Computed values

Calculations on the reaction O-Fe(C5H5)* + NH3 → O-Fe(NH2)* + CpH (co-reactant's ligand exchange; following O-H* + FeCp2 → O-Fe(C5H5)* + CpH; the grafted Fe is bonded to one O and one OH of the surface) on α-cristobalite SiO2(101) with 4.9 single silanols per nm² (1.63 nm² cell) with r²SCAN+rVV10 (remark: not checked against measurements) yield a pre-reaction adsorption energy, negative when bound of -0.95 eV, a reaction energy ΔE, separated reactants → separated products of 0.74 eV, a reaction energy at the most stable site found, from separated reactants to separated products of 0.68 eV, a reaction energy from separated reactants to adsorbed products, before desorption of -0.42 eV and a product desorption energy of 1.16 eV.